Calculated properties

Formula; Space group; System; Theory; Remark; Result
amorphous TiO2 with 4.1 OH per nm²; -; "reaction O-[C6H11]* + Hf(NMe2)4 → O-Hf(NMe2)3* + [C6H11]NMe2 (Hf(NMe2)4 = tetrakis(dimethylamido)hafnium) at a full inhibitor layer of 3-hexyne (bound by hexyne + H* → C6H11*; 2.7 per nm²), 1.46 nm² cell, gas at 10 Pa"; transition-state theory on r2SCAN+rVV10; "not checked against measurements; one patch of a glass that a learned potential made; with estimated vibrations"; "log₁₀ of the net reaction rate per surface site (s⁻¹) at 150 °C, side reactions ignored -9.0; log₁₀ of the net reaction rate per surface site (s⁻¹) at 250 °C, side reactions ignored -8.5; log₁₀ of the net reaction rate per surface site (s⁻¹) at 350 °C, side reactions ignored -8.1"
free-standing (011) slab of monoclinic (P21/c) HfO2 with 12 cation layers; -; bare surfaces; r2SCAN+rVV10; "the same calculation in HSE06 missed its lab check; the k-mesh can miss a band edge"; ionization energy from the bulk VBM averaged over both surfaces 6.36 eV
gas-phase dissociation Mn(EtCp)2 → Mn(EtCp) + EtCp; -; -; PBE0-D3(BJ)//ωB97X-D3(BJ); "not checked against measurements; a ground state's spin is unsure"; ΔE_diss(0 K) 2.56 eV
Co3/Ir(111); -; lowest-energy structure lying parallel to the surface; r2SCAN+rVV10; -; "minimum Co–Co distance within the cluster 2.49 angstrom; minimum distance to surface Ir atoms 2.44 angstrom; q_B(cluster) 1.07 e; sum of the Hirshfeld spin moments of the cluster atoms 6.6 Bohr magnetons; cluster–substrate binding energy excluding the relaxation of the detached cluster (positive = bound) 8.77 eV"
B4C; Cm; interstitial Al; DD-RSH-CAM; -; "nearest-neighbour Al–C distance, charge state +3 1.87 angstrom; nearest-neighbour Al–B distance, charge state +1 1.93 angstrom; nearest-neighbour Al–C distance, charge state -1 1.91 angstrom; nearest-neighbour Al–C distance, charge state -2 1.95 angstrom; nearest-neighbour Al–C distance, charge state -3 1.94 angstrom"
dried amorphous SiO2, with strained, exposed Si and 1.4 free OH per nm²; -; "Hf atom (in HfI4; bonded to 4 I, and to O of the surface) of reacted HfI4 (inserted into a surface Si-O bond), coverage 0.69 per nm²"; r2SCAN+rVV10; "one small patch, and a learned potential made the glass; the surface is metastable, as it has a lower form; other products may be lower"; "minimum Hf–I bond length 2.71 angstrom; longest Hf–I bond length 3.10 angstrom; length of the Hf-O bond to the substrate 1.94 angstrom; height above the topmost non-hydrogen atom of the adsorbate-free surface 1.7 angstrom"
V_Al on the Al-terminated D0_22 Al3V(101) surface; -; bulk-terminated, minimum-surface-energy termination; RPBE + transition-state theory with r2SCAN vibrations; "the same calculation in r2SCAN missed its lab check on pure metals' adatoms; a lower form of the defect may exist; this ideal face wouldn't be stable in equilibrium"; "log10 of the defect diffusion coefficient along [010] in cm²/s at 300 °C -7.4; log10 [δ_sD_s (cm³/s)] along [010], 100 °C, stoichiometric compound -22.6; log10 [δ_sD_s (cm³/s)] along [010], 300 °C, stoichiometric compound -18.4; log10 [δ_sD_s (cm³/s)] along [010], 400 °C, stoichiometric compound -17.2"
Σ7 (21-30)[0001] symmetric tilt grain boundary in hcp Ru; -; -; PBEsol; not checked against measurements; work of separation into two free surfaces 5.75 J m⁻²
the reaction CH3CHC* → CH2CHC* + H* on Mo(321); -; -; optB88-vdW//rev-vdW-DF2; not checked against measurements; reaction energy for separately adsorbed reactants and products -0.84 eV
N_O defect in amorphous Ga2O3; -; at an O site with original Ga–O bond lengths of 1.81, 1.89 and 1.90 Å; DD-PBE0; "a learned potential made the glass; not checked against measurements, and a related check on crystals missed; a single hole may be bound too weakly; one site in one model"; "E_c − ε(0/1+) 1.93 eV; E_c − ε(1-/0) 1.90 eV; ε(0/1+) − E_v 3.03 eV; ε(1-/0) − E_v 3.06 eV"
Si(001)-(2×1):H with a single C atom directly beneath the reaction site; -; "reaction Si3H8(g) + H* → SiH3* + Si2H6(g) (exchange with a surface group; the molecule's Si atom gives one of its own H atoms to the leaving group, and takes the surface's) at a surface Si atom, cell cross-section 2.36 nm² parallel to the surface"; r2SCAN+rVV10; the saddle covers only part of the step; lower bound on the size of the imaginary frequency along the reaction coordinate at the TS 419 cm-1
P21/c ZrO2 with N substituting on 3.12% of anion sites, charge-balanced by O vacancies at 1.56% site concentration; -; sharing the in-plane lattice of the polar phase's (001) film at 0% biaxial strain, in the orientation where its own energy is lowest, Zr32O61N2 computational cell; r2SCAN+rVV10; -; "volume per cation 34.92 Å^3; half the trace of the in-plane stress tensor (tensile positive) -1.1 GPa"
Be_B defect in a freestanding h-BN monolayer; -; -; r2SCAN+rVV10 + SOC; "the conduction band edge is a weakly bound state; such values missed their lab check"; E_c − ε(1-/0) 4.13 eV
amorphous InGaZnO4 of low density (4.75 g/cm³); -; "Zn atom (neighbours O at 1.94, 1.98, 1.99 and 2.44 Å; H at 1.78 Å; nearest metal Ga at 2.92 Å; 1.78 Å from the defect) at an O vacancy holding two H (charge 0; as two H on metals; the missing O was bonded to 2 In and 1 Zn; nearest metals In at 2.1 Å, In at 2.5 Å, Zn at 2.5 Å, Zn at 2.6 Å and Zn at 3.7 Å)"; LAK ΔSCF on r2SCAN geometries; "not checked against measurements; a learned potential made the glass"; E_B(Zn 2p) − ⟨E_B(Zn 2p, defect-free film)⟩ 0.46 eV
SiCl3I* dissociation to SiCl2I* + Cl* on Si-terminated RhSi(011), a MnP-type structure indexed with b < a < c; -; -; harmonic transition-state theory on RPBE//rev-vdW-DF2; further bonds break past the saddle; "base-10 logarithm of the per-site reverse rate constant in s⁻¹ at 300 °C and unit coverages -1.1; log10 of the reactive sticking probability at 300 °C -10.2"
cyclo[CH2CH2CH2CH2CH2CH2] on Ru/Si-terminated RuSi(110) in the CsCl structure type; -; -; detailed balance with unit sticking on optB88-vdW//rev-vdW-DF2; the same calculation in rev-vdW-DF2 missed its lab check on binding energies; "log10 of the desorption rate constant in s⁻¹ at 200 °C 9.0; log10 of the desorption rate constant in s⁻¹ at 300 °C 10.1; log10 of the desorption rate constant in s⁻¹ at 400 °C 10.8"